Computed values

crystal; space group; case; method; result; measured
K-Ga-Pb compound K₂GaPb₆; P3̄m1, no. 164; -; DFT (PBEsol); "logarithmic mean energy of the phonons that couple 3.6 meV; London penetration depth without defects 83 nm; coherence length without defects 101 nm; spread of the superconducting gap over the Fermi surface 30 %; product of λ and the phonons' mean square energy 41 meV²"; -
K₂NiP (potassium nickel phosphide); P6̄m2, no. 187; -; r2SCAN meta-GGA; volume 28.2 Å³ per atom; -
alpha-ThC2; C2/c; -; r²SCAN+rVV10; "highest plasma frequency of any direction 6.80 eV; difference between the highest and the lowest plasma frequency 3.04 eV"; -
Cs-Na-Bi compound Cs₂NaBi; P6₃/mmc, no. 194; temperature: 300; PET-OMAD, anharmonic (SCPH), static frequency at 300 K (on a structure that the potential relaxed and DFT didn't); static frequency of the lowest optical mode at Γ at 300 K by SCPH in a learned potential 25 cm⁻¹; -
NiAsP; Cc, no. 9; -; HSE06, on the structure from r²SCAN+rVV10, of the electrons alone, at long wavelengths; "birefringence in HSE06 0.198; refractive index in HSE06 4.041"; -
LaF₃ (lanthanum fluoride); Pmmn, no. 59; -; PBEsol, harmonic; "lowest optical phonon at Γ (negative if imaginary) by PBEsol 66 cm⁻¹; highest phonon at Γ without the LO shift by PBEsol 456 cm⁻¹; lowest phonon among the waves that double the cell (negative if imaginary) by PBEsol -68 cm⁻¹; most imaginary phonon (negative, or 0 if there is none) by PBEsol -68 cm⁻¹; top of the phonon spectrum by PBEsol 489 cm⁻¹"; -
CaSiN₂; Pna2₁, no. 33; gap: HSE06, wavelength: 589, thickness: 500; r²SCAN+rVV10 with independent particles and HSE06's gap; "spread of the onset of absorption between polarisations 0.05 eV; absorption coefficient at 589 nm 0.00 per μm; electronic permittivity by independent particles 4.25; Abbe number 34.0"; -
LiY₂CBi; P4/mmm, no. 123; -; r2SCAN meta-GGA; formation energy -0.63 eV per atom; -
TiBH; R3̄m, no. 166; -; r2SCAN meta-GGA; "plasma energy in r2SCAN 3.32 eV; resistivity at 300 K of a square wire 8 nm wide in r2SCAN 33.6 μΩ cm; phonon-limited resistivity at 77 K by Ziman's formula 0.74 μΩ cm; rise of the phonon-limited resistivity with temperature at 300 K in r2SCAN 0.48 % per K; Drude lifetime of the electrons at 300 K in r2SCAN 37.5 fs; ratio of the highest to the lowest resistivity by direction in r2SCAN 1.16"; -
YNaP₂O₇; P2₁, no. 4; -; HSE06 hybrid DFT; calculated band gap 7.03 eV; -
KSCl₆; R3̄m, no. 166; -; time-dependent LDA; main peak of electron energy loss by TDDFT 23.4 eV; -
gamma-CuI; -; -; r²SCAN+D4; "holes' least distance to the next band, among the states near their edge 0.00 eV; hole mass in the lightest direction 0.81 mₑ; hole mass in the heaviest direction 0.81 mₑ; holes' distance to the next band at their edge 0.00 eV; greatest mass of either carrier in any direction 0.81 mₑ; greater of the two carriers' density-of-states masses 2.20 mₑ"; hole mass 1.4 m_e (from emission band temperature shift, exciton-electron collision emission)
Ti₃N₃IF₂; Pmmm, no. 47; -; optB86b-vdW; volume 14.8 Å³ per atom; -
CaPt₄Ge₁₂ (calcium platinum germanide); Im3̄, no. 204; -; PBEsol, Reuss's bound at 300 K; Reuss bulk modulus at 300 K by PBEsol 108.4 GPa; -
AgBiO₂ (silver bismuth oxide); P2₁/m, no. 11; -; r2SCAN meta-GGA; "density 8.09 g/cm³; energy above competing phases 13 meV/atom; cohesive energy 3.56 eV/atom"; -
CsTiF₅ (cesium titanium fluoride); P4/m, no. 83; -; r²SCAN, of the electrons alone, at long wavelengths; "refractive index 1.489; birefringence 0.010"; -